Formula & Case & Method & Remark & Result \\
\hline
a free-standing (-111) film of 6 cation layers cut from monoclinic (P21/c) HfO2 & 2×1 cell, bare, doped with 2 Al for Hf and 1 O vacancy per 87 Å² cell, dopants in the second cation layer & r2SCAN+rVV10 & not checked against measurements & Al solution energy referenced to α-Al2O3 and m-HfO$_2$ 1.499 eV per Al; vacuum-level step change ΔΔE_vac (doped minus undoped, dopant side minus opposite side) -0.25 eV \\
a free-standing (101) film of 6 cation layers cut from tetragonal (P42/nmc) ZrO2 & indexed on a 3.6 × 3.6 × 5.2 Å cell, bare, doped with 2 Al for Zr and 1 O vacancy per 45 Å² cell, dopants in the middle layers & one-shot HSE06 on r2SCAN+rVV10 orbitals and geometries & not checked against measurements; the doped film is only metastable & Al solution energy referenced to α-Al2O3 and m-ZrO$_2$ 1.156 eV per Al \\